r²SCAN+rVV10 run on LaAg2LiCl6 (No. 146) finished: calculated E_g^dir = 3.33 eV
DFT (r2SCAN) run on CrTiO8S (No. 1) finished: shear elastic modulus = 18.8 GPa, modulus of elasticity = 47.6 GPa, Poisson coefficient = 0.27, calculated density = 2.66 g/cm^3, bulk modulus (K) = 33.9 GPa, universal anisotropy index (5G_V/G_R + K_V/K_R − 6) = 1.1